Computed values

compound, space group, system, theory, remark, result
bixbyite In2O3, Ia-3, C on O's site next to Ga on In's site, HSE, C_O–Ga_In(+6) may not be converged; C_O(+6) may not be converged, association energy for Fermi level at the host's own trapped hole's level (> 0 is attractive) 1.43 eV; association energy for EF = Ev + Eg/2 (> 0 is attractive) 1.56 eV
monoclinic ZrO2, P21/c, Nb on Zr's site next to Y on Zr's site, HSE, -, "association energy for EF = Ev + Eg/2 (> 0 is attractive) 0.29 eV; association energy for n-type limit, EF = Ec (> 0 is attractive) -0.12 eV; association energy for neutral pair from neutral constituents (> 0 is attractive) 3.60 eV"
ferroelectric orthorhombic hafnium oxide, -, Al–Sr defect pair (Al_Hf–Sr_Hf), HSE, -, "association energy for EF = Ev + Eg/2 (> 0 is attractive) 0.10 eV; association energy for n-type limit, EF = Ec (> 0 is attractive) 0.10 eV"
zinc oxide, -, vacancy–vacancy defect pair (V_O–V_O), HSE, -, association energy for V_O^{0} + V_O^{2+} -> (V_O-V_O)^{2+} (> 0 is attractive) 0.28 eV; association energy for V_O^{0} + V_O^{0} -> (V_O-V_O)^{0} (> 0 is attractive) -0.05 eV